NaLiTaNbO$_{6}$ (C2), [001] axis strained uniaxially by -0.5%; HSE06@PBE; computed smallest valence-to-conduction band gap at the same k-point: 5.942 eV